| crystal | space group | system | method | result | observed |
|---|---|---|---|---|---|
| Ca3Au2Zn2Sb4 | P-3m1, trigonal | (0001) biaxial strain, ε∥ = +2.4%, ε⊥ = 0 | DFT-r2SCAN | ⟨dNN⟩ 2.903 Å; d_min(Sb–first shell) 2.717 Å; distance from Sb to its farthest first-shell neighbor 2.801 Å | - |
| PtB | I4/mmm, tetragonal | +1.8% [110]/[001] shear strain | DFT-r2SCAN | ⟨dNN⟩ 1.935 Å; d_min(B–first shell) 1.707 Å; distance from B to its farthest first-shell neighbor 1.707 Å | - |
| Fe4Pd3 | I4/mmm, tetragonal | same cell size and shape as Fe4Co3 | DFT-PBEsol | ⟨dNN⟩ 2.382 Å; avg. NN distance at the Pd site (8 neighbors) 2.461 Å | - |
| Y2CoPt | P4/mmm, tetragonal | same cell size and shape as Y2CoNi | DFT-r2SCAN | ⟨dNN⟩ 2.917 Å; avg. NN distance at the Pt site (8 neighbors) 2.949 Å | - |
| SrCu2O2 | I41/amd, tetragonal | - | DFT-PBEsol | ⟨dNN⟩ 1.953 Å; lattice constant a 5.419 Å; avg. NN distance at the Sr site (6 neighbors) 2.618 Å | a = 5.48 Å (single crystal, X-ray diffraction) |
| AuSbO2 | R-3m, rhombohedral | same cell size and shape as InSbO2 | DFT-r2SCAN | ⟨dNN⟩ 2.172 Å; avg. NN distance at the Au site (6 neighbors) 2.275 Å | - |
| CaCo3CuB | P6/mmm, hexagonal | (0001) biaxial strain, ε∥ = +1.5%, ε⊥ = 0 | DFT-PBEsol | ⟨dNN⟩ 2.239 Å; d_min(Ca–first shell) 2.883 Å; distance from Ca to its farthest first-shell neighbor 3.401 Å | - |
| CuCrO2 | P63/mmc | spins 90° spiral | DFT-PBEsol | ⟨dNN⟩ 1.870 Å | - |